First-principles data

At the DFT-HSE06 level, wolframite-type MoNiO₄ (-1.2% uniaxial strain along [100]) (remark: not the ground state) shows a lowest zone-center optical phonon frequency (negative if imaginary) of 101.7 cm-1. At the DFT-r2SCAN level, tetragonal ZnZrSc₄ (P4/mmm, #123) shows a volume of 22.6 Å³ per atom.